Relaxed structures from a DFT study of the reaction AlH(CH3)2* → Al(CH3)2* + H* on Al-terminated γ-TiAl(110) precovered with 17.5 F per nm²

They can include metastable forms and reference structures, such as a clean host or a free molecule. Learned potentials proposed many of the starting structures, and made any amorphous part.

A slab (Al48F24Ti36), relaxed in rev-vdW-DF2 with the first 48 atoms held:
108
Lattice="12.1905 0 0 -4.0635 11.2331 0 0 0 27.5" pbc="T T F"
Al 0 1.404 6
Al 4.064 1.404 6
Al 8.127 1.404 6
Al 0 4.212 6
Al 4.064 4.212 6
Al 8.127 4.212 6
Al 0 7.021 6
Al 4.064 7.021 6
Al 8.127 7.021 6
Al 0 9.829 6
Al 4.064 9.829 6
Al 8.127 9.829 6
Ti 2.032 0 7.404
Ti 6.095 0 7.404
Ti 10.159 0 7.404
Ti 2.032 2.808 7.404
Ti 6.095 2.808 7.404
Ti 10.159 2.808 7.404
Ti -2.032 5.617 7.404
Ti 2.032 5.617 7.404
Ti 6.095 5.617 7.404
Ti -2.032 8.425 7.404
Ti 2.032 8.425 7.404
Ti 6.095 8.425 7.404
Al 0 1.404 8.808
Al 4.064 1.404 8.808
Al 8.127 1.404 8.808
Al 0 4.212 8.808
Al 4.064 4.212 8.808
Al 8.127 4.212 8.808
Al 0 7.021 8.808
Al 4.064 7.021 8.808
Al 8.127 7.021 8.808
Al 0 9.829 8.808
Al 4.064 9.829 8.808
Al 8.127 9.829 8.808
Ti 2.032 0 10.212
Ti 6.095 0 10.212
Ti 10.159 0 10.212
Ti 2.032 2.808 10.212
Ti 6.095 2.808 10.212
Ti 10.159 2.808 10.212
Ti -2.032 5.617 10.212
Ti 2.032 5.617 10.212
Ti 6.095 5.617 10.212
Ti -2.032 8.425 10.212
Ti 2.032 8.425 10.212
Ti 6.095 8.425 10.212
Al 8.096 1.415 11.54
Al -0.067 1.388 11.599
Al -0.063 4.173 11.594
Al 8.143 4.248 11.561
Al -0.028 6.988 11.566
Al 8.182 7.069 11.588
Al 0.047 9.835 11.58
Al 4.017 9.794 11.596
Al 8.18 9.85 11.605
Al 4.132 1.44 11.658
Al 4.108 4.221 11.668
Al 4.038 6.984 11.66
Ti 6.143 0.009 12.905
Ti 1.928 8.33 12.898
Ti 2.229 0.004 12.983
Ti 9.847 0.016 13.027
Ti 6.244 2.83 12.96
Ti 9.985 2.798 12.983
Ti -2.039 5.636 12.981
Ti 1.875 5.554 13.043
Ti 6.26 5.67 13.038
Ti -1.887 8.483 13.009
Ti 2.161 2.777 13.081
Ti 5.931 8.465 13.065
F 0.91 1.335 14.046
F 7.1 9.914 14.129
Al 4.09 4.306 14.309
Al 4.07 6.877 14.325
F 1.089 4.128 14.427
F 7.007 7.139 14.405
F 6.61 1.358 14.503
F 6.879 4.24 14.518
F 1.289 7.03 14.527
F 2.233 9.764 14.479
Al 4.063 9.636 14.817
Al 11.309 1.398 15.131
Al -3.372 9.88 15.102
Al 8.461 1.204 15.197
Al -0.659 4.222 15.158
Al 8.644 4.165 15.202
Al -0.501 7.126 15.166
Al 8.779 7.078 15.151
Al -0.632 10.021 15.173
Al 3.514 1.774 15.358
F 4.708 3.14 15.668
F 4.413 0.191 15.798
F 3.732 8.06 15.768
F 12.129 0.029 15.945
F 0.164 8.643 16.028
F -0.12 2.727 16.052
F 7.989 2.712 16.117
F 0.004 5.633 16.102
F 8.12 5.679 16.104
F 8.134 8.534 16.079
F 3.8 10.929 16.11
F 9.946 1.167 16.333
F 10.092 4.184 16.337
F -1.957 7.161 16.313
F -1.977 10.085 16.365
F 2.509 1.853 16.692
